Calculated properties

Formula  Theory  Remark  Result
Ag/Ag(100), single adatom  transition-state theory on RPBE with r2SCAN+rVV10's prefactor  the same calculation in r2SCAN+rVV10 missed its lab check on barriers  rate per path of hopping in the easiest direction (25 °C) 470000 s⁻¹; rate per path of hopping in the easiest direction (100 °C) 1.1e+07 s⁻¹; rate per path of hopping in the easiest direction (250 °C) 3.7e+08 s⁻¹; rate per path of hopping in the easiest direction (400 °C) 2.6e+09 s⁻¹
isolated W adatom on a monolayer of Ta grown pseudomorphically on W(110)  transition-state theory on PBEsol with r2SCAN+rVV10's prefactor  not checked against measurements; the added element's arrangement is assumed  rate per path of hopping in the easiest direction (25 °C) 25 s⁻¹; rate per path of hopping in the easiest direction (100 °C) 3800 s⁻¹; rate per path of hopping in the easiest direction (250 °C) 1.2e+06 s⁻¹; rate per path of hopping in the easiest direction (400 °C) 2.8e+07 s⁻¹
single W adatom on Mo(110) with Co in a quarter of its top layer  transition-state theory on RPBE with PBEsol's prefactor  not checked against measurements; the added element's arrangement is assumed  rate per path of hopping in the easiest direction (25 °C) 9.6e-08 s⁻¹; rate per path of hopping in the easiest direction (100 °C) 0.00076 s⁻¹; rate per path of hopping in the easiest direction (250 °C) 21 s⁻¹; rate per path of hopping in the easiest direction (400 °C) 6200 s⁻¹
H/Ru(0001) (single adatom)  transition-state theory on RPBE with r2SCAN+rVV10's prefactor  the same calculation in r2SCAN+rVV10 missed its lab check on barriers  rate per path of hopping in the easiest direction (25 °C) 9.4e+10 s⁻¹; rate per path of hopping in the easiest direction (100 °C) 2.6e+11 s⁻¹